crystal & space group & case & experimental value & method & remark & result \\
\hline
potassium iron oxide (KFeO3) & Pm-3m, No. 221 & keeping the KOsO3 lattice & - & r²SCAN & - & magnetic moment per atom 0.9 μB per atom \\
Gd2CN2O2 & P-3m1 & -1.6% biaxial strain in the (0001) plane & - & r²SCAN & - & magnetic moment per atom 2.0 μB per atom \\
Pd-Tl compound Pd4Tl3 & R-3, No. 148 & - & - & HSE06 & - & calculated electronic band gap 0.0 eV \\
orthorhombic bismuth ferrite & - & under an applied pressure of 6 GPa & BiFeO3 (perovskite, R3c) at ambient pressure: ordered moment 3.7 μB (for Fe, neutron diffraction) & PBEsol & not the ground state & N(E) within ~0.4 eV of EF 0.641 states/eV per atom; spin polarization ratio near the Fermi energy -59.24 %; maximum site-projected spin moment 2.538 μB \\
AgBC4P4 & P-43m, No. 215 & - & - & LDA & - & calculated minimum direct band gap 3.033 eV \\
Mg3P2O8 & Cmce, No. 64 & (001) in-plane biaxial strain of +1% & - & r²SCAN & - & strain energy Es 1.190 meV per atom; mean in-plane stress (negative in compression) 2.329 GPa \\
BaLaNO & R3m & -2.4% biaxial strain in the (0001) plane, other dimensions held & - & HSE06 & - & CBM effective mass 0.54 mₑ \\
zirconium gallium phosphide (Zr6GaP2) & P-62m, No. 189 & - & - & BEEF-vdW & doubtful: the average over energy may be far from the value at the Fermi level itself, and can even change the other way & N(E) within ~0.2 eV of EF 0.383 states/eV per atom \\